First-principles data

DFT-LDA run on Ge2Si (P1, #1), C_Ge (site 2 of 8), 1 of 16 replaced finished: computed E_LUMO − E_HOMO = 0.000 eV
PBEsol+D3(BJ) run on As2In3P (Pm, #6), Te_P (site 1 of 2), 1 of 4 replaced finished: computed E_LUMO − E_HOMO = 0.000 eV
HSE06 hybrid DFT run on CsHPtF6 (C2), Fe substituting for Pt, 1 in 4 finished: computed E_LUMO − E_HOMO = 1.517 eV, net spin magnetic moment per cell = 4 μ_B, maximum spin magnetic moment on a single atom = 3.273 μ_B
HSE06 hybrid DFT run on FrTlCl3 (R-3), Rb substituting for Fr, 1 in 6 finished: computed E_LUMO − E_HOMO = 2.292 eV
HSE06 hybrid DFT run on Fr4ZnP2 (R-3m), neutral P-on-Zn antisite, 28-atom cell (remark: doubtful) finished: computed E_LUMO − E_HOMO = 0.176 eV
HSE06 hybrid DFT run on rutile O2Pb, Mg_Pb, 25% Mg substitution (remark: doubtful: the cell isn't fully relaxed) finished: computed E_LUMO − E_HOMO = 0.000 eV, net spin magnetic moment per cell = 2 μ_B, maximum spin magnetic moment on a single atom = 0.457 μ_B
DD-RSH-CAM run on BiO3Sc (R-3, #148), Vac_Sc^×, supercell of 30 atoms finished: computed E_LUMO − E_HOMO = 1.768 eV, net spin magnetic moment per cell = 1 μ_B, maximum spin magnetic moment on a single atom = 0.217 μ_B
mBEEF run on AlGa6N7 (R3m, #160), Si_N (site 1 of 7), 14.3% Si substitution finished: computed E_LUMO − E_HOMO = 0.000 eV
PBEsol+SOC run on H2NiC2N4 (Pnnm), Bi substituting for Ni, 1 in 4 finished: computed E_LUMO − E_HOMO = 0.000 eV
HSE06 hybrid DFT run on Ba2In2O5 (P4/mmm), Ge substituting for In, 25% Ge finished: computed E_LUMO − E_HOMO = 0.000 eV
CAM-B3LYP run on As7Ga6In (R3m, #160), Vac_Ga^× (site 1 of 6), supercell of 42 atoms finished: computed E_LUMO − E_HOMO = 0.000 eV, net spin magnetic moment per cell = 1 μ_B, maximum spin magnetic moment on a single atom = 0.295 μ_B
DFT (PBEsol) run on As2GaIn6Sb5 (Cm, #8) finished: computed E_LUMO − E_HOMO = 0.000 eV